First-principles data

With r2SCAN+rVV10, we obtain for tetragonal tantalum disilicide (TaSi$_2$) [I4/mmm] a total solar absorptance of a smooth, flat surface of 47 %, a negative of the ratio of the real to the imaginary part of the permittivity at 633 nm of 0.00, a reflectance (633 nm) of 48 %, a daylight transmittance at a film thickness of 10 nm of 23 %, a polarization contrast in reflectance at 633 nm of 11 points and an ω$_p$,mid/ω$_p$,max (principal values) of 1.